Computed values

formula	symmetry	case	theory	result
Zr2O	Pnnm	(010) surface, 8.5 Å film	DFT (PBEsol)	mean density of states in a window of roughly ±0.2 eV centred on E_F 1.206 states/eV per atom
Rh3Al4	R-3m	-	DFT (PBEsol)	mean density of states in a window of roughly ±0.2 eV centred on E_F 0.473 states/eV per atom; shear modulus (VRH average) 73.35 GPa; Young's modulus (Voigt–Reuss–Hill average) 192.6 GPa; second-order elastic constant C11 292.9 GPa; second-order elastic constant C12 118.5 GPa; second-order elastic constant C13 111.3 GPa
Pd2Te3	-	(10-10)-oriented film, approximately 11 Å thick, with S on the outermost Te sites	hybrid DFT (HSE06)	mean density of states in a window of roughly ±0.2 eV centred on E_F 0.259 states/eV per atom
La2Mo2C3	#12	-	DFT (PBEsol)	mean density of states in a window of roughly ±0.2 eV centred on E_F 0.414 states/eV per atom